rev-vdW-DF2 on r2SCAN+rVV10 geometries predicts that one Kr atom in p-OSG (SiCOH) with 2 CH3 per 3 Si (cell composition Si27C18O45H54) (remark: not checked against measurements; the glass is a bond-switching model) has an insertion energy at the most favorable site (from the gas phase, negative when bound, median across 5 cells) of -0.23 eV.
DFT (r2SCAN) gives O_i in amorphous InGaZnO4 with a low mass density of 4.75 g/cm³ (at a site where it rests at charge 0 as a peroxide ion, with O bonded to Ga at 1.90 Å, In at 2.28 Å, and O bonded to Zn at 2.15 Å, In at 2.25 Å, In at 2.26 Å, Fermi level at the conduction band minimum, against ½O2) (remark: a learned potential made the glass; not checked against measurements, and a related check on crystals missed; one site in one model; includes a lasting rearrangement of the glass) a formation energy at charge -2 of -1.21 eV.
transition-state theory on PBEsol with r2SCAN+rVV10's prefactor gives a single Co atom adsorbed on clean AlN(10-10) (remark: the same calculation in r2SCAN+rVV10 missed its lab check on barriers; assumes that the spin changes freely along the path; functionals disagree on its spin) a hopping rate per path in the second easiest direction at 25 °C of 2.2e-17 s⁻¹, a hopping rate per path in the second easiest direction at 100 °C of 1.7e-11 s⁻¹, a hopping rate per path in the second easiest direction at 250 °C of 9.3e-05 s⁻¹ and a hopping rate per path in the second easiest direction at 400 °C of 0.50 s⁻¹.
B2GP-PLYP-D3(BJ)//ωB97X-D3(BJ) gives the gas-phase dissociation TaCl4(NEt2) → TaCl3(NEt2) + Cl (remark: not checked against measurements) a D_0 of 3.90 eV.
r2SCAN+rVV10 gives polar o-HfO2 co-doped on the cation sublattice with Sc (12.5%) and Nb (12.5%) (stress-free, Hf24Sc4Nb4O64 SQS supercell, one configuration) an εr^S (static, mean) of 23.1, a static k value along the long a-axis at fixed strain of 20.7, a b-axis static k value at fixed strain of 25.0 and a clamped static relative permittivity along the polar axis c of 23.8.
PBE0-D3(BJ)//ωB97X-D3(BJ) gives gaseous SiHClI2 (name: chlorodiiodosilane) a vertical IE of 9.42 eV.
DFT (PBEsol) predicts that the band of the Hf-Cl stretch of Cl bonded to Hf (one mode per cell) at the reacting site after the step O-HfCl3* + H2O → O-HfCl2(OH)* + HCl (earlier: HfCl4 binds at O-H and loses Cl as HCl) on (101) surface of α-cristobalite SiO2 with 4.9 Q³ silanols/nm² (simulation cell of 1.6 nm²) (remark: not checked against measurements; the product may have lower forms; less sure, as it couples to atoms that were held) has an IIR per cell (E ⊥ surface) of 40 km/mol.
ωB97M-V//ωB97X-D3(BJ) predicts that the gas-phase dissociative ionization e⁻ + Ru(CO)4(SMe2) → Ru(CO)3(SMe2) + CO⁺ + 2 e⁻ (remark: not checked against measurements) has a thermodynamic threshold (T = 0 K) of 15.37 eV.